{"formula": "MgIrLiZn", "sg": "F222", "xc": "TM", "remark": "doubtful: the cell and its end members may not have kept one structure", "alloy formation enthalpy from the I4/mmm parent compounds MgIrZn2 and MgIrLi2 [meV atom⁻¹]": -37.50}